We ran DFT (r2SCAN) on orthorhombic CoGaAl (Pnma) and found that its unscreened plasma frequency is 3.6 eV, its root-mean-square Fermi velocity is 0.41 ×10⁶ m/s, its spin-summed density of states at the Fermi energy is 0.44 per eV per atom, its electron–phonon mass-enhancement parameter λ is 0.22, its λ$_{tr}$ is 0.22 and its median phonon energy weighted by α_tr²F(ω)/ω is 25 meV.